First-principles data

Within LC-ωPBE, Pb5SnS4Se2 (space group P-3m1) is found to have a computed band gap of 4.29 eV.
Within DD-PBE0, Y2O3 (space group P63/mmc) is found to have a computed band gap of 5.82 eV. As measured, Y2O3 (Ia-3) has a band gap of 5.6 eV (approximate).
tungsten trioxide (space group P2₁/c, no. 14) was studied in r²SCAN, where its computed band gap equals 2.01 eV. When WO3 (phase not stated) is measured, the band gap is 2.7 eV (indirect, approximate).
Within MS-PBEl, dinickel boride (space group I4/mcm, no. 140) (at a pressure of 4.5 GPa) is found to have a computed band gap of 0.00 eV. In the lab, Ni2B (I4/mcm) at ambient pressure shows a band gap of 0 eV (metallic, no gap).